First-principles data

An O atom (bonded to 3 Al at 1.75 to 1.89 Å; 5.3 Å from the defect's centre; 3.4 Å into the amorphous Al2O3 from the interface at the Ga face (0001) of Al0.25Ga0.75N) at an O vacancy (charge +1; spin moment 1 μB; 4.8 Å into the amorphous Al2O3 from the interface at the Ga face (0001) of Al0.25Ga0.75N) in a stack of Al₂O₃ layer on the (0001) surface of Al₀.₂₅Ga₀.₇₅N was studied in PBEsol ΔSCF on HSE06 geometries (remark: atoms' shifts narrowly missed their lab check; one small model of the interface; the glass has partly ordered; atoms move off their sites), where its initial-state contribution to the O 1s core-level shift relative to the same atom without the defect equals 0.44 eV and its final-state component of the O 1s CLS vs. the same atom in the defect-free cell equals 0.11 eV.
gaseous ZrCpCl2 (name: dichloro(cyclopentadienyl)zirconium) was studied in binary-encounter-Bethe (BEB) theory on Hartree-Fock orbitals with an ωB97M-V threshold (remark: not checked against measurements; Hartree-Fock's electronic state may differ from DFT's), where its total electron impact ionisation cross-section at 8 eV equals 0.156 Å², its total electron impact ionisation cross-section at 10 eV equals 0.471 Å², its total electron impact ionisation cross-section at 12 eV equals 1.25 Å², its total electron impact ionisation cross-section at 15 eV equals 3.65 Å², its total electron impact ionisation cross-section at 20 eV equals 8.27 Å² and its total electron impact ionisation cross-section at 30 eV equals 14.6 Å².
the transition state for gas-phase ligand exchange between B(CH₃)₃ and SiH₂Cl₂ to give BCl(CH₃)₂ and SiH₂ClCH₃ (reaction path with spin multiplicity 1) was studied in ωB97X-D3(BJ), where its length of the forming Si–C bond equals 2.25 Å and its MBO of the forming Si–C bond equals 0.43.
Within r2SCAN+rVV10, a free-standing (11-20) film of 3 cation layers cut from α (corundum, R-3c) Ga2O3 (indexed on a 5.0 × 5.0 × 13.4 Å cell, bare) (remark: not checked against measurements; it may have no barrier to the lower form; only metastable) is found to have an average metal–oxygen bond distance for surface O bonded to 2 cations of 1.81 Å, an average net atomic charge (Bader) of surface oxygen with 2 cation neighbors of -1.23 e, an average metal–oxygen bond distance for surface O bonded to 3 cations of 1.94 Å, an average net atomic charge (Bader) of surface oxygen with 3 cation neighbors of -1.25 e, an average metal–oxygen bond distance for surface O bonded to 4 cations of 2.07 Å and an average net atomic charge (Bader) of surface oxygen with 4 cation neighbors of -1.30 e.
Within r2SCAN+rVV10, initially bare a-InGaZnO₄ with 12.0 HBr adsorbed per nm² (surface area of 1.16 nm² per cell) (remark: a rebuilt layer, which a real surface needn't reach; one patch of a glass that a learned potential made) is found to have a nbb,broken per simulation cell of 18.
Within r2SCAN-D4//ωB97X-D3(BJ), dissociative electron ionisation of isolated Ga(O₂CH)₂ (products: Ga(O₂CH), rearranged O₂CH⁺, 2 e⁻) (remark: not checked against measurements) is found to have a thermochemical threshold at 0 K of 10.13 eV.
Within r2SCAN+rVV10, an individual Au atom on the (111) surface of Cu (remark: this method missed its lab check on metal adatoms) is found to have an adsorption energy relative to the free atom (negative = bound) of -3.461 eV.
Within rev-vdW-DF2//r2SCAN+rVV10, the reaction OH* + ethanedithiol → C2H5S2* + H2O (ethanedithiol = 1,2-ethanedithiol) on amorphous SiO2 with 4.1 OH per nm² (1.45 nm² cell) (remark: r2SCAN+rVV10 missed its lab check on barriers; one patch of a glass that a learned potential made; the slab has a lower form) is found to have an Ea from the adsorbed state of 1.62 eV and a TS energy relative to separated reactants of 0.73 eV.